PdNiGeSi [Pmm2] / PBEsol / formation energy: -0.41 eV per atom
PbSnO3 [R3c] / PW91 (remark: doubtful: it includes the strain energy of another functional's geometry) / formation energy: -1.44 eV per atom